According to r²SCAN+rVV10, an inhibitor layer of benzenethiol (bound by PhSH + OH* → C6H5S* + H2O) on amorphous HfO2 surface bearing 6.7 OH groups per nm² (1.19 nm² periodic slab, molecular surface concentration 0.8 nm⁻²) (remark: one patch of a glass that a learned potential made) has a mean length of the S-Hf bonds to the surface of 2.61 Å, a mean Bader charge of a molecule's largest adsorbed fragment of -0.64 e and a change in the cell's dipole moment from the uninhibited surface (positive if its positive end points outward) of -0.32 e Å.